Calculated properties

[r2SCAN+rVV10] non-crystalline Y0.63Sc0.21Zr0.09Hf0.07O1.05N0.35 (remark: a learned potential made the glass; this method failed its lab check; its conductivities tend to be low): κ at 300 K in the Allen-Feldman model = 0.906 W m-1 K-1, 300 K thermal diffusivity = 0.396 mm²/s